the reaction COH* → OH* + C* on Si-terminated IrSi(011) (axes b < a < c) by RPBE//rev-vdW-DF2 (remark: not checked against measurements) → reaction energy (each species adsorbed separately) -0.24 eV
potassium ad-atom on a single freestanding sheet of 2H-phase MoTe₂ by rev-vdW-DF2 (remark: depends on the cell's size; a carrier spreads over the cell; not checked against measurements) → formation energy when neutral (from bcc K) -0.50 eV